Compound & System & Theory & Remark & Average high-frequency dielectric constant ε_∞ \\
\hline
monoclinic (P21/c) Hf0.5Zr0.5O2 where Sc occupies 6.25% of the cation sites and F occupies 3.12% of the anion sites & stress-free, one quasi-random Hf15Zr15Sc2O62F2 cell & HSE06 & not checked against measurements & 4.32 \\
Mg-doped, O-deficient tetragonal Hf0.5Zr0.5O2 (P42/nmc) with Mg on 3.12% of cation sites and compensating vacancies on 1.56% of O sites & stress-free, one quasi-random Zr16Hf15MgO63 cell & HSE06 & not checked against measurements; the cell is held, and may deform if free & 4.53 \\
Al-doped, O-deficient tetragonal ZrO2 (P42/nmc) with Al on 6.25% of cation sites and compensating vacancies on 1.56% of O sites & clamped to the polar phase's (001) plane at -2% biaxial strain, in its own lowest orientation, one quasi-random Zr30Al2O63 cell & r²SCAN+rVV10 & not checked against measurements & 4.99 \\
monoclinic (P21/c) ZrO2 with Mn on 9.38% of the cation sites and compensating vacancies on 4.69% of the O sites & stress-free, one quasi-random Zr29Mn3O61 cell & r²SCAN+rVV10 & not checked against measurements & 4.82 \\
monoclinic (P21/c) ZrO2 with V on 12.5% of the cation sites and compensating vacancies on 3.12% of the cation sites & stress-free, one quasi-random Zr27V4O64 cell & r²SCAN+rVV10 & not checked against measurements & 5.08 \\
Sc-doped, O-deficient tetragonal Hf0.75Zr0.25O2 (P42/nmc) with Sc on 6.25% of cation sites and compensating vacancies on 1.56% of O sites & stress-free, one quasi-random Hf23Zr7Sc2O63 cell & HSE06 & not checked against measurements & 4.50 \\
O-deficient, N-doped tetragonal ZrO2 (P42/nmc) with 6.25% N on anion sites and 3.12% compensating vacancies on O sites & stress-free, Zr32O58N4 cell & LDA & not checked against measurements & 5.85 \\
Y–Ce co-doped polar o-phase HfO2 (Pca2_1) with Y on 12.5% and Ce on 6.25% of cation sites, compensated by vacancies on 3.12% of O sites & stress-free, one quasi-random Hf26Y4Ce2O62 cell & r2SCAN & not checked against measurements; the polar phase is strongly distorted & 4.74 \\
Hf0.5Zr0.5O2 in the monoclinic P21/c phase with cation-site fractions of 3.12% Y and 3.12% Gd and a compensating O-site vacancy fraction of 1.56% & stress-free, one quasi-random Hf15Zr15YGdO63 cell & r2SCAN & not checked against measurements & 4.62 \\
tetragonal (P42/nmc) ZrO2 with Sb on 6.25% of the cation sites and compensating vacancies on 1.56% of the O sites & stress-free, one quasi-random Zr30Sb2O63 cell & HSE06 & not checked against measurements; the tetragonal cell is distorted, and is tetragonal only on average & 4.79 \\
Zr-doped t-HfO2 (P42/nmc) at 75% of cation sites, with dopants filling successive neighbouring cation planes perpendicular to the polar-phase c axis & stress-free, Zr24Hf8O64 cell & PBEsol & not checked against measurements & 5.49 \\
calcium and molybdenum co-doped tetragonal-phase ZrO2 (P42/nmc), at 3.12% and 3.12% of cation sites, respectively & stress-free, one quasi-random Zr30CaMoO64 cell & r2SCAN & not checked against measurements & 5.08 \\